Computed values

monoclinic Na2MgGeO4 in Pc by HSE06 -> calculated direct band gap 5.24 eV, D_calc 3.20 g cm⁻³, formation energy ΔEcp relative to the most competing phases -14 meV per atom